1. BiNi2ScO6 (space group No. 146): r2SCAN+U shifted to the HSE06 gap refractive index at long wavelengths 2.24, electronic permittivity 5.02, refractive index at 589 nm 2.37, birefringence at long wavelengths 0.069, birefringence at 589 nm 0.088, onset of direct absorption at 1 per μm 2.70 eV
2. TlCeCuSe3 (space group No. 63): r2SCAN+rVV10 energy above hull 0.0 meV/atom, cohesive energy 4.32 eV/atom, density 6.86 g/cm³, formation energy with spin-orbit coupling -1.138 eV/atom